YAcCo4B4 [#123] | r2SCAN meta-GGA | real part of the dielectric function at 633 nm 0.39 | imaginary part of the dielectric function at 633 nm 16
Li2BiPaO6 [#148] | r2SCAN meta-GGA | magnitude of the Bi quadrupole coupling constant 25.7 MHz | highest pure quadrupole resonance frequency of bismuth 4.28 MHz | Pa-site V_zz -43.0 ×10²¹ V/m² | Pa-site field-gradient asymmetry parameter 0.00 | O-site V_zz 9.29 ×10²¹ V/m² | O-site field-gradient asymmetry parameter 0.10